{"compound": "a single Si adatom on bare CoSi2(111), ending in a Si-Co-Si trilayer", "method": "r2SCAN+rVV10", "remark": "this method missed its lab check on barriers", "hopping diffusion barrier in the easiest direction [eV]": 0.845}
{"compound": "a-InGaO (In:Ga = 1:2)", "system": "O atom (bonded to 1 In and 2 Ga; 3.36 Å from the defect) (the higher in coupling of 2 such) at an O vacancy (charge 0; the missing O was bonded to 1 In and 2 Ga; nearest metals Ga at 1.6 Å, Ga at 1.7 Å, In at 2.2 Å, In at 3.3 Å and Ga at 3.5 Å)", "method": "HSE06 on r2SCAN geometries", "remark": "such values missed their lab check; a learned potential made the glass", "quadrupole coupling C_Q of ¹⁷O [MHz]": 5.04}
{"compound": "gas-phase reaction [NbF5]2 → 2 NbF5", "method": "a collision-limit estimate on PBE0-D3(BJ)", "remark": "not checked against measurements", "log10 of an upper bound on the high-pressure rate constant in s⁻¹ (200 °C)": 10.5, "log10 of an upper bound on the high-pressure rate constant in s⁻¹ (300 °C)": 11.9, "log10 of an upper bound on the high-pressure rate constant in s⁻¹ (400 °C)": 12.9}
{"compound": "atomic Br adsorbed on bare anatase TiO2(101)", "system": "coverage 0.86 per nm²", "method": "r2SCAN+rVV10", "shortest bond from adsorbate Br to surface Ti [Å]": 2.73}
{"compound": "otherwise Cl-passivated Si(001)-2×1 surface with rebonded SB steps", "system": "reaction Cl* + H* → HCl(g) (recombinative desorption) at two neighbouring rebonded atoms at a step's foot (Si-Cl and Si-H), 4.73 nm² cell", "method": "r2SCAN+rVV10", "remark": "this method missed its lab check on barriers; the saddle may be that of another motion", "activation barrier [eV]": 2.97, "reverse barrier (from the adsorbed products) [eV]": 0.05, "overall barrier (largest rise from any state to a later one, desorption included) [eV]": 3.15}
{"compound": "(0001)-oriented beta-Si3N4 with surface concentrations of 6.0 NH2/nm2 and 6.0 NH/nm2", "system": "reaction N-H* + SiH2I2 → N-SiHI2* + H2 (first ligand exchange), 1.50 nm² cell", "method": "rev-vdW-DF2//r2SCAN+rVV10", "remark": "not checked against measurements", "adsorption energy before reaction (negative if bound) [eV]": -0.61, "reaction energy (from the separated reactants to the separated products) [eV]": -1.02, "reaction energy (from the separated reactants to the adsorbed products, before desorption) [eV]": -1.09, "desorption energy of the gaseous product [eV]": 0.06}
{"compound": "GaF3 (bulk)", "space_group": "R-3c", "system": "etch reaction GaF3(s) + 2 NH3(g) → GaF3(NH3)2(g)", "method": "rev-vdW-DF2//r2SCAN+rVV10", "remark": "only r2SCAN+rVV10 has a lab check's verdict", "overall reaction energy per atom removed [eV]": -0.20}
{"compound": "Mo(HBr)(NH2)Br bound to the (001) face of β-Mo2N terminated by both molybdenum and nitrogen", "method": "rev-vdW-DF2", "remark": "some starts fell apart, so it may be short-lived", "N-H bond length within the adsorbate [Å]": 1.03}
{"compound": "SiHBr2* → SiHBr* + Br* on the Si-terminated TaSi2(10-12) surface", "method": "harmonic transition-state theory on rev-vdW-DF2", "remark": "this method missed its lab check on barriers; the surface itself rearranges; no saddle was found on the path", "log10 of the backward rate constant in s⁻¹ (300 °C, per site at unit coverages)": 6.3}
{"compound": "amorphous SiO2 with 4.1 OH per 100 Å² of surface", "system": "reaction O-H* + Mo(NtBu)2(NMe2)2 → O-Mo(NtBu)2(NMe2)* + HNMe2 (Mo(NtBu)2(NMe2)2 = bis(tert-butylimido)bis(dimethylamido)molybdenum) at a full inhibitor layer of butylphosphonic acid (bound by BuPO3H2 + OH* → PC4H10O3* + H2O; 3.4 per nm²), less one molecule per cell,, 1.45 nm² cell", "method": "ωB97M-V//r2SCAN+rVV10", "remark": "not checked against measurements; one patch of a glass that a learned potential made; the slab has a lower form", "reaction energy (from the separated reactants to the adsorbed products) [eV]": -0.68, "reaction energy (from the separated reactants to the separated products) [eV]": 0.61}
{"compound": "bare (110) face of molybdenum", "system": "reaction C2H5O* + H2 → EtOH + H* at a full inhibitor layer of ethanol (bound by EtOH → C2H5O* + ½ H2; 5.9 per nm²), 1.54 nm² cell", "method": "rev-vdW-DF2//r2SCAN+rVV10", "remark": "r2SCAN+rVV10 missed its lab check on layers' densities and losses; the reference surface relaxed to a lower form", "reaction energy (from the separated reactants to the separated products) [eV]": 0.35}
{"compound": "dissociation of gas-phase ZnBrI⁺ into ZnI⁺ and Br", "method": "ωB97M-V//ωB97X-D3(BJ)", "remark": "not checked against measurements", "dissociation energy at 0 K [eV]": 2.20}